Computed values

| Compound | Symmetry | System | Functional | Remark | Result |
|---|---|---|---|---|---|
| bare Ru(0001) | - | Si atom (bonded to H and 3 Cl) of intact adsorbed SiHCl3, coverage 0.99 per nm² | PBEsol ΔSCF on r²SCAN+rVV10 geometries | not checked against measurements; at best metastable, as a reacted form is lower | core-level Si 2p3/2 binding-energy shift (relative to Si bonded to H and 3 Cl in gaseous SiHCl3, after adding the adsorbate-free surface's work function) -1.47 eV |
| Sb 6-atom cluster supported on TiN(111) with a complete NH layer occupying the next layer of N sites | - | energetically preferred 3D or upright adsorption geometry | r²SCAN+rVV10 | an idealized termination | shortest Sb-Sb distance within the cluster 2.84 Å; shortest distance to a surface H atom 2.87 Å; net Bader charge on the cluster -0.26 e; net Hirshfeld spin moment on the cluster 0.6 μB; adhesion energy against the free cluster frozen in this shape (positive if bound) 1.17 eV |
| a-InGaZnO4 at a low density of 4.75 g/cm³ | - | O atom (bonded to 1 In, 1 Ga and 1 Zn at 1.84 to 2.09 Å) (the lower in coupling of 2 such), defect-free quenched configuration #2 | r²SCAN with semicore states | such values missed their lab check; a learned potential made the glass | quadrupole coupling C_Q of ¹⁷O -3.42 MHz |
| reaction WH(Cp)* → W(Cp)* + H* on W(110) | - | - | harmonic transition-state theory on RPBE//rev-vdW-DF2 | - | log10 of the forward rate constant in s⁻¹ (200 °C) 9.2; log10 of the forward rate constant in s⁻¹ (300 °C) 9.9; log10 of the forward rate constant in s⁻¹ (400 °C) 10.5; log10 of the backward rate constant in s⁻¹ (300 °C, per site at unit coverages) 10.0 |
| dissociative electron ionisation of an isolated SnF3(NH2) molecule into SnF2(NH2)⁺, atomic fluorine and 2 outgoing electrons | - | - | r²SCAN-D4//ωB97X-D3(BJ) | not checked against measurements; a structure keeps a stray imaginary mode | thermochemical threshold energy at 0 K 13.46 eV |
| non-crystalline In-Zn oxide of metal composition In:Zn = 1:2 | - | In atom (neighbours O at 2.07, 2.11, 2.12, 2.16 and 2.16 Å; nearest metal Zn at 2.99 Å; 2.58 Å from the defect) at interstitial H (charge +1; as a hydroxyl; nearest metals Zn at 2.5 Å, Zn at 2.6 Å, In at 2.6 Å, In at 2.6 Å and Zn at 2.8 Å) | r²SCAN | such values missed their lab check, which had only other elements; a learned potential made the glass | quadrupole coupling C_Q of ¹¹⁵In 285 MHz; field-gradient asymmetry η 0.20 |
| BaTiO3 (barium titanate) | P4mm | tetragonal perovskite structure, in tension along [001], other stresses relaxed | r²SCAN | in r2SCAN the structure is unstable, or nearly so, even before it's strained; the structure may change to another form before the highest stress | strain energy (at 27.5% tensile strain) 74.3 meV/atom; strain energy (at 30% tensile strain) 85.5 meV/atom; strain energy (at 32.5% tensile strain) 98.4 meV/atom; strain energy (at 35% tensile strain) 113.4 meV/atom; strain energy (at 37.5% tensile strain) 130.7 meV/atom; strain energy (at 40% tensile strain) 150.4 meV/atom |
| the Σ35 (513)[11-2] symmetric tilt grain boundary in CsCl-type IrAl | - | - | LAK + Landauer transport | the same calculation in r2SCAN missed its lab check on pure metals' clean boundaries; may not be converged | specific resistance 9.26 fΩ m²; mean electron reflection probability 72.4 %; Landauer conductance per area 0.07816 ×10¹⁵ S/m² |
| bixbyite indium oxide | - | P_O, charge state +1, off-center P, free-carrier scattering neglected, defect concentration 1×10²⁰ cm⁻³, 300 K, RTA | r²SCAN + T-matrix and Boltzmann transport | this method missed its lab check on dopants that give free carriers; the defect's scattering is probably a little low | phonon frequency (below which 50% of the heat is carried) 1.2 THz; phonon mean free path (below which 50% of the heat is carried) 180 nm |
| Si-terminated A15 Mo3Si(110) with a flat, clean surface | - | primitive surface unit cell | r²SCAN | - | relaxation of the top interlayer spacing (negative if it contracts) -35.3 % |
| solid W(dmamp)2(NtBu)2 | - | molecular crystal, space group P-1, Z = 2 in the primitive cell | r²SCAN+rVV10//rev-vdW-DF2 | the same calculation in rev-vdW-DF2 missed its lab check on differences between like compounds; melting and decomposition are ignored | log10 of the vapor pressure in Pa (25 °C) -4.9; log10 of the vapor pressure in Pa (100 °C) -0.3; log10 of the vapor pressure in Pa (150 °C) 1.9; log10 of the vapor pressure in Pa (200 °C) 3.6; sublimation temperature at a vapor pressure of 1 Torr 430 K |
| α-alumina | - | O_i-O_i complex, charge 0, C2 symmetry, local vibrational mode: the 2nd highest of 4 found about its light atoms, shared by the defect's O and O | PBEsol at r²SCAN's lattice | its lab check passed, but had no case like this; the structure may be metastable in r2SCAN | harmonic wavenumber 1224 cm-1 |